Formula, System, Method, Remark, Shortest bond length S-F [Å], Longest bond length S-F [Å], Bond length S-O (to the surface) [Å], Height above the adsorbate-free surface's top heavy atom [Å]
pristine (0001) facet of α-phase Al2O3, "S atom (bonded to 3 F, and to O of the surface) of intact adsorbed SF4, adsorbed at a surface density of 0.73 × 10¹⁴ per cm²", r2SCAN+rVV10, "partly dissociated, with a bond stretched by over 18%; at best metastable, as a reacted form is lower", 1.54, 1.80, 2.04, 1.9